Hf₃S₅Se [R3] by rVV10 -> lowest optical phonon at the zone centre (negative if imaginary) 51.21 cm⁻¹
La₂HfZrO₇ [Cm] by TM -> volume 17.9 Å³/atom
CuSnAsTe [R3m] by r2SCAN+SOC -> formation energy -0.14 eV/atom
LuScTi4Co6 [I4/mmm] by MACE-MPA-0 (machine-learned potential) (remark: without LO-TO splitting) -> highest zone-center phonon 279 cm-1